First-principles data

[DFT (r2SCAN)] TaW2S4Se2 (space group Cm), sheet, 1 layer: D(E) averaged from about 0.2 eV below to about 0.2 eV above EF = 0.324 states/eV per atom
[AM05] tetragonal Ti3Mo2Zn (101) surface (space group No. 123), 12.0 Å thick (remark: doubtful: the average over energy may be far from the value at the Fermi level itself, and can even change the other way): D(E) averaged from about 0.2 eV below to about 0.2 eV above EF = 1.091 states/eV per atom
[DFT (r2SCAN)] hexagonal MgYAl (10-10) surface (space group No. 189), 12.6 Å thick: D(E) averaged from about 0.2 eV below to about 0.2 eV above EF = 0.687 states/eV per atom
[DFT-PBEsol] Ta3Mo4, (001) thin film, thickness ≈ 11 Å, indexed as {100} in the underlying cubic cell, W substituted for the outermost Mo: D(E) averaged from about 0.2 eV below to about 0.2 eV above EF = 1.550 states/eV per atom
[MGGAC] Sc3SnO (space group P4/mbm), (100) surface, 9.2 Å film: D(E) averaged from about 0.2 eV below to about 0.2 eV above EF = 0.924 states/eV per atom
[hybrid DFT (HSE06)] trigonal Ta2Nb2CN3 (11-20) surface (space group No. 164), 7.7 Å thick: D(E) averaged from about 0.2 eV below to about 0.2 eV above EF = 0.340 states/eV per atom
[DFT-PBEsol] Ce2Fe2O3S2 (space group I4/mmm), (100) surface, 7.8 Å film (remark: doubtful): D(E) averaged from about 0.2 eV below to about 0.2 eV above EF = 1.346 states/eV per atom
[DFT (LDA)] trigonal SnGeSe3 (space group No. 162): D(E) averaged from about 0.2 eV below to about 0.2 eV above EF = 0.454 states/eV per atom